Computed values

orthorhombic Nb5B6 in Cmmm, isolated Sb impurity by r2SCAN => E_sol(Sb_Nb) 4.69 eV, heat of solution of antimony on the niobium sublattice at the solubility limit 4.69 eV, volume change per Sb atom substituting for Nb 2.6 Å^3